DFT results

## ordered MgSe₀.₁₂₅S₀.₁₂₅Te₀.₇₅ (Pm)
DFT (r2SCAN) results
volume: 31.2 Å³ per atom